formula, space group, method, heat of formation [eV/atom]
BiOF, No. 215, PBEsol, -1.81